Computed values

compound; system; method; remark; adsorption energy with surface reaction, referenced to the gas-phase molecule (exothermic negative) [eV]
GaMe3 adsorbed on Ir(111), with a quarter layer of O in fcc hollows (2×2); coverage 0.98 per nm², reacted: split into GaCH3 (on Ir) and 2 × CH3 (on Ir), 2 Ga-C bonds opened; r2SCAN+rVV10; "not checked against measurements; other products may be lower"; -3.36
acetylacetone (enol) adsorbed on bare β-Ga2O3(010); coverage 0.73 per nm², reacted: split into C5H7O2 (on Ga) and H (on O), 1 O-H bond opened; r2SCAN+rVV10; "the surface is metastable, as it has a lower form; other products may be lower"; -3.34
EtSH adsorbed on bare bixbyite In2O3(111); coverage 0.56 per nm², reacted: split into C2H5S (on In) and H (on O), 1 S-H bond opened; RPBE-D3//r2SCAN+rVV10; "not checked against measurements; other products may be lower"; -2.05
Si₂Cl₆ on the bare Y₂O₃(111) surface, bixbyite structure; coverage 0.52 per nm², reacted: split into Si2Cl4 (on O) and 2 × Cl (on Y), 2 Si-Cl bonds opened; rev-vdW-DF2//r2SCAN+rVV10; "not checked against measurements; other products may be lower"; -6.65
GaMe3 adsorbed on fluorinated wurtzite ZnO(10-10), with 11.9 F per nm²; coverage 0.75 per nm², reacted: split into GaC2H6 (on F and O) and CH3 (on Zn), 1 Ga-C bond opened; ωB97M-V//r2SCAN+rVV10; "not checked against measurements; the surface is metastable, as it has a lower form; other products may be lower"; -1.48
H2S adsorbed on bare monoclinic HfO2(-111); coverage 0.76 per nm², reacted: split into SH (on Hf) and H (on O), 1 S-H bond opened; RPBE-D3//r2SCAN+rVV10; "not checked against measurements; other products may be lower"; -1.24
AlMe3 adsorbed on Pt(111), with a quarter layer of O in fcc hollows (2×2); coverage 0.94 per nm², reacted: split into AlC2H6 (on O and Pt) and CH3 (on O), 1 Al-C bond opened; rev-vdW-DF2; "not checked against measurements; counts from the monomer, though the vapour can be largely dimers; other products may be lower"; -3.67
MgCp2 adsorbed on dried amorphous SiO2, with strained, exposed Si and 1.4 free OH per nm²; coverage 0.69 per nm², reacted: split into MgC5H5 (on O) and C5H5 (on Si), 5 Mg-C bonds opened; RPBE-D3//r2SCAN+rVV10; "the same calculation in r2SCAN+rVV10 missed its lab check; one small patch, and a learned potential made the glass; the surface is metastable, as it has a lower form; other products may be lower"; -2.38
HfCl₄ on pristine rutile-type TiO₂(110); coverage 0.87 per nm², reacted: split into HfCl3 (on O and Ti) and Cl (on Ti), 1 Hf-Cl bond opened; HSE06-D3//r2SCAN+rVV10; "not checked against measurements; depends on the slab's thickness; other products may be lower"; -3.48
TiCl₄ adsorbed on the clean Ti(0001) surface; coverage 0.84 per nm², reacted: split into TiCl3 (on Ti) and Cl (on Ti), 1 Ti-Cl bond opened; vdW-DF2; "the same calculation in r2SCAN+rVV10 missed its lab check; other products may be lower"; -4.37
MoF₆ adsorbed on a bare RuO₂(110) slab; coverage 0.85 per nm², reacted: split into MoOF4 (with O from the surface, on Ru) and 2 × F (on Ru), 2 Mo-F bonds opened; rev-vdW-DF2; "the same calculation in r2SCAN+rVV10 missed its lab check; other products may be lower"; -2.07
adsorbed acacH (enol) on the bare MgO(100) surface; coverage 0.71 per nm², reacted: split into C5H7O2 (on Mg) and H (on O), 1 O-H bond opened; rev-vdW-DF2//r2SCAN+rVV10; other products may be lower; -1.14
AlCl₃ on GaN(101̄0) with every top Ga capped by one OH and every top N capped by one H; coverage 1.01 per nm², reacted: split into AlOHCl2 (with OH from the surface, on O) and Cl (on Ga), 1 Al-Cl bond opened; ωB97M-V//r2SCAN+rVV10; "not checked against measurements; counts from the monomer, though the vapour can be largely dimers; other products may be lower"; -2.65
MeSH adsorbed on bare NiSi(010), in the setting Pnma, whose b is the shortest axis; coverage 0.89 per nm², reacted: split into CH3S (on Si) and H (on Si), 1 S-H bond opened; RPBE; "not checked against measurements; the thin slab distorts; the surface is metastable, as it has a lower form; other products may be lower"; -1.28
B₂H₆ on clean monoclinic ZrO₂(1̄11); coverage 0.75 per nm², reacted: 1 of its B on 1 O, 3 of its H on 1 Zr, 1 of its B on 1 Zr, rearranged, and in the adsorbate 1 B-H bond opened; r2SCAN+rVV10; "not checked against measurements; other products may be lower"; -1.77
Hf(NMe2)4 adsorbed on Ge(100)-(2×1), with one OH and one H on each dimer, and every OH on the same side of the row; coverage 0.78 per nm², reacted: HfC8H26N4O (with H2O from the surface, on Ge and O); r2SCAN+rVV10; "not checked against measurements; other products may be lower"; -2.71
Hf(NEt2)4 adsorbed on Ru(0001), with a full layer of H in fcc hollows; coverage 0.63 per nm², reacted: HfC16H41N4 (with H from the surface, unbound); rev-vdW-DF2; "not checked against measurements; other products may be lower"; -1.41
GeH₂ adsorbed on the clean Cu(111) surface; coverage 1.14 per nm², reacted: split into Ge (on Cu) and 2 × H (on Cu), 2 Ge-H bonds opened; rev-vdW-DF2; "the same calculation in r2SCAN+rVV10 missed its lab check; other products may be lower"; -2.78
HF adsorbed on bare NiO(100); coverage 0.73 per nm², reacted: split into F (on Ni) and H (on O), 1 F-H bond opened; r2SCAN+rVV10; "not checked against measurements; no Hubbard U; other products may be lower"; -0.74
SOCl2 adsorbed on Si(100)-(2×1), with one OH and one H on each dimer, and every OH on the same side of the row; coverage 0.85 per nm², reacted: split into SCl2 (unbound) and O (on Si), 1 S-O bond opened; RPBE-D3//r2SCAN+rVV10; "not checked against measurements; other products may be lower"; -2.30
B₂H₆ adsorbed on the clean Mo(110) surface; coverage 0.89 per nm², reacted: split into B2H5 (on Mo) and H (on Mo), 2 B-H bonds opened; r2SCAN+rVV10; this method missed its lab check; -3.75
Si(nPr)Cl3 adsorbed on bare W(110); coverage 0.88 per nm², reacted: split into SiC3H7 (on W) and 3 × Cl (on W), 3 Si-Cl bonds opened; r2SCAN+rVV10; "this method missed its lab check; other products may be lower"; -5.73
SiH₂Cl₂ on a distorted clean cubic TaN(100) surface; coverage 0.65 per nm², reacted: split into SiH2Cl (on Ta) and Cl (on Ta), 1 Si-Cl bond opened; rev-vdW-DF2; "the same calculation in r2SCAN+rVV10 missed its lab check; the thin slab distorts; the surface is metastable, as it has a lower form; other products may be lower"; -2.87
SiMe2Cl2 adsorbed on bare C54-TiSi2(001); coverage 0.64 per nm², reacted: split into SiC2H6Cl (on Si and Ti) and Cl (on Ti), 1 Si-Cl bond opened; rev-vdW-DF2; "not checked against measurements; the thin slab distorts; the surface is metastable, as it has a lower form; other products may be lower"; -2.25